Calculated properties

formula	symmetry	case	method	remark	E_f [eV]
CaPt2ZnSi	P4/nmm	neutral Zn interstitial, 30-atom cell, from the pure elements	DFT-LDA	doubtful: it includes the strain energy of another functional's geometry	1.34